{"formula": "ScAl5N6", "sg": "R3", "xc": "SevenNet-l3i5+D3(BJ) (machine-learned potential)", "bulk modulus [GPa]": 184}
{"formula": "Al4Sb3As", "sg": "P-43m", "xc": "MACE-MPA-0+D3(BJ) (machine-learned potential)", "bulk modulus [GPa]": 64}
{"formula": "Cu₂Ga₂SSe₃", "sg": "C2, No. 5", "xc": "PET-OMAD-S (machine-learned potential)", "bulk modulus [GPa]": 71}
{"formula": "Nb₂MoVO₈", "sg": "Cmm2, No. 35", "xc": "PET-OMat-S (machine-learned potential)", "remark": "not the ground state; doubtful: it relaxed to a cell whose proportions differ from the given one's by over 8%", "bulk modulus [GPa]": 195}
{"formula": "CaScBiTe₂Se₂", "sg": "P2/m, No. 10", "xc": "PET-OMat-S (machine-learned potential)", "bulk modulus [GPa]": 35}
{"formula": "Nb₃Ru₂Al₃", "sg": "Pmm2, No. 25", "xc": "PET-OMat-S (machine-learned potential)", "bulk modulus [GPa]": 172}
{"formula": "TiNb3Si2C6", "sg": "P3m1", "xc": "PET-OMAD-S (machine-learned potential)", "bulk modulus [GPa]": 191}
{"formula": "PbBrI", "sg": "P3m1, No. 156", "xc": "rev-vdW-DF2", "bulk modulus [GPa]": 15}